DFT results

| Formula | Symmetry | System | Method | Electron affinity χ [eV] |
|---|---|---|---|---|
| SrMgZn2F8 | Cmmm | (010) surface, 7.0 Å film | vdW-DF3-opt1 | 3.6 |
| wurtzite-derived beryllium silicon nitride | - | (100) surface plane, thickness t = 7.5 Å | BEEF-vdW | 3.5 |
| scandium(III) telluride | R-3c | (0001) surface plane, thickness t = 9.9 Å | DFT-HSE06 | 4.5 |
| cubic boron phosphide | - | (110) surface plane, thickness t = 14.4 Å | DFT-PBEsol | 5.2 |